First-principles data

compound  symmetry  system  theory  remark  surface energy [J/m2]  experiment
B3O3N(001) surface  Cm  -  r2SCAN  -  0.1  -
Li5BeMn2N3S(010) surface  Pc  -  r2SCAN  perhaps lowered by a distortion  1.0  -
NaAgNb4Br4F24(021) surface  P-1  -  r2SCAN+rVV10  perhaps lowered by a distortion  0.3  -
ZrNb3Mn6Si2(0001) surface  P3m1  -  r2SCAN  -  2.1  -
LiAl(SeO4)2(001) surface  P-4  -  r2SCAN  may be polar  1.1  -
Ba2Zn2Be2Mn2As2Te5(116) surface  I-4m2  -  r2SCAN+rVV10  perhaps lowered by a distortion  0.8  -
Ba3SiSe5(10-12) surface  P63mc  -  r2SCAN  perhaps lowered by a distortion  0.4  -
Ba2LaF7(010) surface  Immm  -  r2SCAN  -  0.5  -
Ti2MoFe6(11-20) surface  R-3m  -  r2SCAN  -  2.6  -
copper(I) orthovanadate(11-2) surface  C2/c  -  r2SCAN  -  0.5  -
Sc4Pt4BiSb3(210) surface  P-43m  -  r2SCAN  -  1.4  -
Au4O5Te  I-4m2  (101) surface  r2SCAN  -  0.5  -
LiMnP(201) surface  Pnma  -  r2SCAN  -  0.7  -
CaNi2(11-22) surface  P6/mmm  without spin polarization  r2SCAN  -  1.3  -
CuCr4VS8(001) surface  Pmma  -  r2SCAN  -  0.8  -
AgCu2AsS4  I-42m  (001) surface  r2SCAN+rVV10  may be polar  0.7  -
CuVO2(01-12) surface  R-3m  -  r2SCAN  -  1.0  -
Pd2CoSi(110) surface  Pnma  -  r2SCAN  -  1.5  -
ST12 germanium(203) surface  -  -  r2SCAN  -  0.8  Ge (Fd-3m): surface energy = 1.06 J/m² ({111} implied)
Li2Mn2GaTe5(011) surface  C2  -  r2SCAN  -  0.3  -
Zr9CoPd8CuPb9  I-4m2  (101) surface  r2SCAN  -  1.6  -
antifluorite dirubidium telluride(111) surface  -  -  r2SCAN+rVV10  -  0.2  -
ZnSnSbAs(01-12) surface  R3m  -  r2SCAN+rVV10  -  0.6  -
Be23Si5N22(100) surface  Pm  -  r2SCAN  may be polar  2.7  -